r2SCAN-L predicts that HfTa (space group Pm-3m) ((001) in-plane biaxial strain of -1.5%) has an average DOS within approximately ±0.2 eV of the Fermi level of 1.870 states/eV per atom, an average electron speed at the Fermi level of 4.128 10⁵ m/s and an average in-plane stress (tensile positive) of -0.118 GPa.

hybrid DFT (HSE06) predicts that GeHf2 (space group I4/mcm) (-3% strain applied along the [110] axis) (remark: doubtful) has an average DOS within approximately ±0.2 eV of the Fermi level of 0.355 states/eV per atom.

optB86b-vdW predicts that Zr3Ga3Al2 (space group Pmmm) (-0.75% biaxial strain in the (100) plane) has an average DOS within approximately ±0.2 eV of the Fermi level of 0.506 states/eV per atom.

MVS predicts that GeSi5V3 (space group I4mm) (at the lattice parameters of W3GeSi5) has an average DOS within approximately ±0.2 eV of the Fermi level of 0.390 states/eV per atom.

DFT-PBEsol predicts that CoPb8 (space group P-62m) (at the lattice parameters of CoIn8) has an average DOS within approximately ±0.2 eV of the Fermi level of 0.522 states/eV per atom.

DFT-PBEsol predicts that Ti2MoPt (space group P4/mmm) has an average DOS within approximately ±0.2 eV of the Fermi level of 0.710 states/eV per atom, a polycrystalline shear modulus in the Voigt-Reuss-Hill approximation of 57.24 GPa, a Hill-averaged Young's modulus of 156.9 GPa, a C13 of 135.7 GPa, a C33 of 336.6 GPa and a C44 of 48.42 GPa.

DFT-PBEsol predicts that AsBa2BiZn (space group Cmc2_1) has an average DOS within approximately ±0.2 eV of the Fermi level of 0.265 states/eV per atom.

BLYP gives CCa2GaNi6 (space group R-3m) an average DOS within approximately ±0.2 eV of the Fermi level of 0.340 states/eV per atom.

DFT-PBEsol gives CoSi2TaZr (space group I-4m2) an average DOS within approximately ±0.2 eV of the Fermi level of 0.718 states/eV per atom, a spin polarization near the Fermi level of -1.00 %, a polycrystalline shear modulus in the Voigt-Reuss-Hill approximation of 52.99 GPa, a Hill-averaged Young's modulus of 144.3 GPa, a C11 of 223.8 GPa and a C12 of 152.7 GPa.

HSE12s predicts that AgCoCuRu (space group Pmm2) (remark: doubtful: it relaxed to a cell whose proportions differ from the given one's by over 8%) has an average DOS within approximately ±0.2 eV of the Fermi level of 0.372 states/eV per atom, a spin polarization near the Fermi level of -40.03 % and a largest on-site spin moment of 2.612 Bohr magnetons.

DFT-PBEsol predicts that CuIr7 (space group Fm-3m) ((001) in-plane biaxial strain of -2%) (remark: doubtful: the average over energy may be far from the value at the Fermi level itself, and can even change the other way) has an average DOS within approximately ±0.2 eV of the Fermi level of 1.261 states/eV per atom.

DFT (LDA) predicts that CSe2Ti6 (space group C2/m) has an average DOS within approximately ±0.2 eV of the Fermi level of 0.697 states/eV per atom.

BEEF-vdW predicts that Co4MoTi3 (space group R-3m) has an average DOS within approximately ±0.2 eV of the Fermi level of 0.755 states/eV per atom, a spin polarization near the Fermi level of 41.72 % and a largest on-site spin moment of 1.330 Bohr magnetons.

DFT (r2SCAN) predicts that Al2Ir3Ta (space group P4/mmm) (P = 20 GPa) has an average DOS within approximately ±0.2 eV of the Fermi level of 0.237 states/eV per atom.

DFT (r2SCAN) predicts that CoIrZr (space group Imma) has an average DOS within approximately ±0.2 eV of the Fermi level of 1.084 states/eV per atom.

DFT-PBEsol predicts that InSn2Zn2 (space group I4/mmm) has an average DOS within approximately ±0.2 eV of the Fermi level of 0.380 states/eV per atom.

DFT (r2SCAN) predicts that Cr2FeGaN (space group P4/mmm) ((001) in-plane biaxial strain of +1.2%) has an average DOS within approximately ±0.2 eV of the Fermi level of 0.714 states/eV per atom, a spin polarization near the Fermi level of 30.18 %, a largest on-site spin moment of 2.520 Bohr magnetons, a M_orb for the most magnetic atomic species of 0.061 Bohr magnetons, a strain energy of 1.112 meV/atom and an average in-plane stress (tensile positive) of 1.308 GPa.

DFT-PBEsol gives Pd2Si (space group P6_3/mmc) an average DOS within approximately ±0.2 eV of the Fermi level of 0.447 states/eV per atom.

vdW-DF3-opt2 gives V3B2 (space group P4/mbm) an average DOS within approximately ±0.2 eV of the Fermi level of 0.368 states/eV per atom.

HSEsol gives CoRuSi3W (space group Pmm2) an average DOS within approximately ±0.2 eV of the Fermi level of 0.282 states/eV per atom.

DFT-PBEsol gives Ni2Pd3 (space group C2/c) (nonmagnetic calculation) an average DOS within approximately ±0.2 eV of the Fermi level of 2.665 states/eV per atom and a total energy relative to the FM-initialised calculation of 90.02 meV per Ni atom.

MS-B86bl gives Au2Fe4Pd (space group Cmmm) an average DOS within approximately ±0.2 eV of the Fermi level of 0.691 states/eV per atom, a spin polarization near the Fermi level of -59.24 % and a largest on-site spin moment of 2.793 Bohr magnetons.

DFT-PBEsol predicts that Br6CsRuTl (space group F-43m) has an average DOS within approximately ±0.2 eV of the Fermi level of 0.621 states/eV per atom, a spin polarization near the Fermi level of -99.61 % and a largest on-site spin moment of 1.333 Bohr magnetons.

DFT-PBEsol gives NiPt2AgAl4 (space group Pmmm) an average DOS within approximately ±0.2 eV of the Fermi level of 0.297 states/eV per atom.

r2SCAN+SOC predicts that hexagonal WC (space group P-6m2) (-0.75% biaxial strain in the (11-20) plane) has an average DOS within approximately ±0.2 eV of the Fermi level of 0.136 states/eV per atom, a strain energy of 3.450 meV/atom and an average in-plane stress (tensile positive) of -7.049 GPa.

mBEEF gives AlCo2Cu (space group P4/mmm) an average DOS within approximately ±0.2 eV of the Fermi level of 0.348 states/eV per atom, an average electron speed at the Fermi level of 4.433 10⁵ m/s, a spin polarization near the Fermi level of 14.60 % and a largest on-site spin moment of 1.178 Bohr magnetons.

OFR2 gives Au2In4Pb (space group I4mm) an average DOS within approximately ±0.2 eV of the Fermi level of 0.461 states/eV per atom.

DFT (LDA) gives SnIn2GeP4 (space group Fmm2) (-1.5% biaxial strain in the (001) plane) an average DOS within approximately ±0.2 eV of the Fermi level of 0.134 states/eV per atom.

DFT (r2SCAN) predicts that GaCoF6 (space group R-3) (-0.75% uniaxial strain along [0001]) (remark: doubtful: the run may have ended in a false, metastable or unconverged electronic or spin state) has an average DOS within approximately ±0.2 eV of the Fermi level of 0.648 states/eV per atom.

DFT-PBEsol gives ScPd6Sn2 (space group P-62m) an average DOS within approximately ±0.2 eV of the Fermi level of 0.319 states/eV per atom, a polycrystalline shear modulus in the Voigt-Reuss-Hill approximation of 45.78 GPa, a Hill-averaged Young's modulus of 124.7 GPa, a C11 of 240.5 GPa, a C12 of 132.3 GPa and a C13 of 118.8 GPa.

hybrid DFT (HSE06) gives AgInSn (space group F-43m) an average DOS within approximately ±0.2 eV of the Fermi level of 0.291 states/eV per atom and an average electron speed at the Fermi level of 10.33 10⁵ m/s.

hybrid DFT (HSE06) gives CoFe7 (space group Fm-3m) an average DOS within approximately ±0.2 eV of the Fermi level of 0.656 states/eV per atom, a spin polarization near the Fermi level of -63.50 % and a largest on-site spin moment of 3.186 Bohr magnetons.